Formula & System & Theory & Remark & Result \\
\hline
gaseous C7H9 (SMILES C[CH]C1=CC=CC1) & - & ωB97M-V//ωB97X-D3(BJ) & not checked against measurements & adiabatic ionisation potential (AIP) 6.53 eV \\
gaseous MoO2Cl(NEtMe) & name: chloro(ethylmethylamido)dioxomolybdenum & ωB97M-V//ωB97X-D3(BJ) & not checked against measurements; the ion is at best metastable & adiabatic ionisation potential (AIP) 8.91 eV \\
gaseous NiCl(NHMe2) & name: chloro(dimethylamine)nickel & ωB97M-V//ωB97X-D3(BJ) & not checked against measurements & adiabatic ionisation potential (AIP) 7.61 eV \\
gaseous GeOI2 & name: diiodooxogermanium & CCSD(T)//ωB97X-D3(BJ) & not checked against measurements & adiabatic ionisation potential (AIP) 9.66 eV; adiabatic electron affinity EA_ad 2.63 eV \\